Simulation summary

Al₄SrBaO₈ [P1, #1]
functional: r²SCAN
remark: doubtful: the cell and its end members may not have kept one structure
energy of mixing from SrAl2O4 and BaAl2O4 in the C2 structure: 6.358 meV/atom